First-principles data

Zr4CuSe4S4 in F-43m, no. 216, (001) surface plane, 5.2 Å film
functional: DFT-LDA
workfunction: 4.4 eV

TaPt2, (001) film, about 10 Å thick, with Ni for the outermost Pt
functional: WC
workfunction: 4.2 eV

Mg3ZrCu4 in R-3m, no. 166, (10-10) surface plane, 3.8 Å film
functional: DFT (PBEsol)
workfunction: 3.4 eV

MoSTe, point defect Re_Mo (8-fold site) in a sheet, 1 in 12
functional: HSE06 hybrid DFT
workfunction: 4.5 eV

Sc4HfN4 in R-3m, no. 166, (10-11) surface plane, 8.2 Å film
functional: HSE06 hybrid DFT
workfunction: 3.5 eV

AuBi2Sb in R-3m, no. 166, (11-20) surface plane, 10.7 Å film
functional: r2SCAN+SOC
workfunction: 4.3 eV

LaScAl2 in P4/mmm, no. 123, (110) surface plane, 7.5 Å film
functional: DFT-LDA
workfunction: 3.6 eV

Sr2Pt2Al3 in C2/m, (001) surface, 12.9 Å film
functional: r2SCAN+SOC
workfunction: 3.3 eV

NiAgIn2 in Imm2, (010) surface, 4.3 Å film
functional: r2SCAN meta-GGA
remark: doubtful: the cells may differ in a second way, such as a distortion that only some of them made, so their differences needn't come from the stated change
workfunction: 4.1 eV

Ni8Sn2Sb in Immm, no. 71, (001) surface plane, 10.9 Å film
functional: DFT-LDA
workfunction: 4.8 eV

W3MoC4 in P-6m2, no. 187, (11-20) surface plane, 7.2 Å film
functional: r2SCAN+SOC
workfunction: 4.6 eV

TiW in Cmme, no. 67, (110) surface plane, 7.7 Å film
functional: r2SCAN meta-GGA
workfunction: 3.9 eV

Hf2TaSe3Te3 in Cm, no. 8, 2D sheet, 1 layer
functional: r2SCAN+D3(BJ)
workfunction: 4.7 eV

IrPt2 in P-3m1, no. 164, (10-10) surface plane, 21.5 Å film
functional: DFT-LDA
workfunction: 5.8 eV

TaOI2, neutral Ta vacancy in a sheet, 32-atom cell
functional: DFT-LDA
remark: doubtful: a missing or small moment may come from starting with too little spin, or none
workfunction: 5.2 eV

Hf5Zn in Cmmm, no. 65, (010) surface plane, 12.9 Å film
functional: r2SCAN meta-GGA
workfunction: 3.9 eV

YIn6 in P4/nbm, no. 125, (101) surface plane, 7.7 Å film
functional: HISS
workfunction: 4.3 eV

La2PdAl6 in P-3m1, no. 164, (10-10) surface plane, 10.5 Å film
functional: HISS
workfunction: 3.0 eV

MnHgSe2 in R-3m, no. 166, (11-20) surface plane, 10.0 Å film
functional: r2SCAN meta-GGA
workfunction: 5.3 eV

Pt3Pd2Ga in C2/m, no. 12, (010) surface plane, 8.4 Å film
functional: DFT (PBEsol)
workfunction: 5.1 eV

Rh5Pt3 in P4/mmm, (110) surface, 9.6 Å film
functional: optB88-vdW
workfunction: 5.6 eV

CaSc4Ga5 in P4/mmm, no. 123, (101) surface plane, 9.9 Å film
functional: HSE03
workfunction: 3.5 eV

KAgInCl6 in C2, no. 5, (100) surface plane, 3.5 Å film
functional: DFT (PBEsol)
workfunction: 6.1 eV

VCrFe2 in F-43m, no. 216, (110) surface plane, 6.0 Å film
functional: DFT (PBEsol)
remark: doubtful
workfunction: 4.9 eV